Simulation summary

According to r²SCAN, an O atom (bonded to 1 Ga and 2 Zn at 1.80 to 1.94 Å) in low-density non-crystalline InGaZnO4 (mass density 5.24 g/cm³) (sample 8, generated by quenching, no defect introduced) (remark: such values missed their lab check; a learned potential made the glass) has a ¹⁷O quadrupole coupling C_Q (eQV_zz/h) of 4.80 MHz and an asymmetry ηQ of the quadrupole coupling tensor of 0.27.